Q: What does r2SCAN meta-GGA give for Mg3ZnSn2O8 in Pm (remark: doubtful: it includes the strain energy of another functional's geometry)?
A: The E_mix (ref. Mg2SnO4 and Zn2SnO4, both Pbam) is 7.577 meV atom⁻¹.